Formula & Space group & Method & Remark & Result \\
\hline
MgNi2O4 & I41/a & r2SCAN+U & - & mean on-site force constant Φii of Mg 193 N/m; mean on-site force constant Φii of Ni 407 N/m; mean on-site force constant Φii of O 228 N/m \\
monoclinic PdTe2O5 & C2/c & r2SCAN+rVV10 & - & mean on-site force constant Φii of Pd 271 N/m; mean on-site force constant Φii of Te 427 N/m; mean on-site force constant Φii of O 206 N/m \\
chalcopyrite BeGeAs2 & - & DFT-r2SCAN & - & mean on-site force constant Φii of Be 131 N/m; mean on-site force constant Φii of Ge 202 N/m; mean on-site force constant Φii of As 185 N/m \\
Ag2TeO3 & P21/c & DFT-r2SCAN & - & mean on-site force constant Φii of Ag 50 N/m; mean on-site force constant Φii of Te 458 N/m; mean on-site force constant Φii of O 165 N/m \\
tetragonal YScV2O8 & I-4m2 & DFT-r2SCAN & - & mean on-site force constant Φii of Y 240 N/m; mean on-site force constant Φii of Sc 146 N/m; mean on-site force constant Φii of V 814 N/m; mean on-site force constant Φii of O 247 N/m \\
triclinic Ca3V2Si3O12 & P-1 & r2SCAN+U & - & mean on-site force constant Φii of Ca 147 N/m; mean on-site force constant Φii of V 333 N/m; mean on-site force constant Φii of Si 673 N/m; mean on-site force constant Φii of O 277 N/m \\
hexagonal UFe3B2 & P6/mmm & DFT-r2SCAN & - & mean on-site force constant Φii of U 142 N/m; mean on-site force constant Φii of Fe 216 N/m; mean on-site force constant Φii of B 174 N/m \\
Y3CuO6 & P-1 & DFT-r2SCAN & - & mean on-site force constant Φii of Y 232 N/m; mean on-site force constant Φii of Cu 384 N/m; mean on-site force constant Φii of O 184 N/m \\
perovskite DyCoO3 & - & r2SCAN+U & - & mean on-site force constant Φii of Dy 248 N/m; mean on-site force constant Φii of Co 431 N/m; mean on-site force constant Φii of O 229 N/m \\
rhombohedral MgPdO3 & R3c & DFT-r2SCAN & - & mean on-site force constant Φii of Mg 188 N/m; mean on-site force constant Φii of Pd 520 N/m; mean on-site force constant Φii of O 232 N/m \\
orthorhombic CuZnPtO4 & Imma & DFT-r2SCAN & - & mean on-site force constant Φii of Cu 219 N/m; mean on-site force constant Φii of Zn 145 N/m; mean on-site force constant Φii of Pt 703 N/m; mean on-site force constant Φii of O 237 N/m \\
orthorhombic Zn2InTaN4 & Pmn21 & DFT-r2SCAN & - & mean on-site force constant Φii of Zn 136 N/m; mean on-site force constant Φii of In 230 N/m; mean on-site force constant Φii of Ta 605 N/m; mean on-site force constant Φii of N 258 N/m \\
Zn2TaN3 & Cmc21 & DFT-r2SCAN & - & mean on-site force constant Φii of Zn 136 N/m; mean on-site force constant Φii of Ta 604 N/m; mean on-site force constant Φii of N 271 N/m \\
tetragonal GeSi2As4 & I-42m & DFT-r2SCAN & - & mean on-site force constant Φii of Ge 178 N/m; mean on-site force constant Φii of Si 188 N/m; mean on-site force constant Φii of As 150 N/m \\
hexagonal Ca5Sb3 & P63/mcm & r2SCAN+rVV10 & - & mean on-site force constant Φii of Ca 62 N/m; mean on-site force constant Φii of Sb 82 N/m \\
orthorhombic Y2S3 & Pnma & DFT-r2SCAN & - & mean on-site force constant Φii of Y 130 N/m; mean on-site force constant Φii of S 113 N/m \\
K2P2O5F2 & C2/c & DFT-r2SCAN & - & mean on-site force constant Φii of K 42 N/m; mean on-site force constant Φii of P 1069 N/m; mean on-site force constant Φii of O 381 N/m; mean on-site force constant Φii of F 216 N/m \\
tetragonal BaCuAsS4 & I-4 & r2SCAN+rVV10 & - & mean on-site force constant Φii of Ba 64 N/m; mean on-site force constant Φii of Cu 78 N/m; mean on-site force constant Φii of As 262 N/m; mean on-site force constant Φii of S 123 N/m \\
monoclinic CaLa2Te4 & P2/m & r2SCAN+rVV10 & - & mean on-site force constant Φii of Ca 58 N/m; mean on-site force constant Φii of La 99 N/m; mean on-site force constant Φii of Te 69 N/m \\
Ba3Sc2O5S & P4/mmm & DFT-r2SCAN & - & mean on-site force constant Φii of Ba 100 N/m; mean on-site force constant Φii of Sc 277 N/m; mean on-site force constant Φii of O 146 N/m; mean on-site force constant Φii of S 48 N/m \\
tetragonal HfZrO4 & P-4m2 & DFT-r2SCAN & - & mean on-site force constant Φii of Hf 331 N/m; mean on-site force constant Φii of Zr 329 N/m; mean on-site force constant Φii of O 224 N/m \\
Rb6AlSb3 & P21/m & r2SCAN+rVV10 & - & mean on-site force constant Φii of Rb 24 N/m; mean on-site force constant Φii of Al 108 N/m; mean on-site force constant Φii of Sb 64 N/m \\
monoclinic MnF4 & P21/c & r2SCAN+U+rVV10 & - & mean on-site force constant Φii of Mn 630 N/m; mean on-site force constant Φii of F 182 N/m \\
orthorhombic Ba2Cu2O5 & Pna21 & DFT-r2SCAN & - & mean on-site force constant Φii of Ba 97 N/m; mean on-site force constant Φii of Cu 417 N/m; mean on-site force constant Φii of O 182 N/m \\
huntite-type NdFe3(BO3)4 & - & r2SCAN+U & - & mean on-site force constant Φii of Nd 205 N/m; mean on-site force constant Φii of Fe 253 N/m; mean on-site force constant Φii of B 603 N/m; mean on-site force constant Φii of O 330 N/m \\
orthorhombic MgTa2O6 & Pmn21 & DFT-r2SCAN & - & mean on-site force constant Φii of Mg 126 N/m; mean on-site force constant Φii of Ta 496 N/m; mean on-site force constant Φii of O 234 N/m \\
trigonal P & P-3m1 & r2SCAN+rVV10 & - & mean on-site force constant Φii of P 189 N/m \\
orthorhombic Sr3CaSe4 & Cmmm & r2SCAN+rVV10 & - & mean on-site force constant Φii of Sr 83 N/m; mean on-site force constant Φii of Ca 64 N/m; mean on-site force constant Φii of Se 78 N/m \\
wurtzite CdS & - & r2SCAN+rVV10 & - & mean on-site force constant Φii of Cd 98 N/m; mean on-site force constant Φii of S 128 N/m \\
monoclinic Hg2CdS3 & Cc & r2SCAN+rVV10 & - & mean on-site force constant Φii of Hg 68 N/m; mean on-site force constant Φii of Cd 96 N/m; mean on-site force constant Φii of S 119 N/m \\
Rh2(SeO3)3 & P63/m & DFT-r2SCAN & - & mean on-site force constant Φii of Rh 481 N/m; mean on-site force constant Φii of Se 509 N/m; mean on-site force constant Φii of O 243 N/m \\
BaFeTeO6 & P312 & r2SCAN+U & Force constants that were fitted to randomly displaced supercells do give a clearly imaginary mode, which these waves may have missed & mean on-site force constant Φii of Ba 82 N/m; mean on-site force constant Φii of Fe 366 N/m; mean on-site force constant Φii of Te 675 N/m; mean on-site force constant Φii of O 210 N/m \\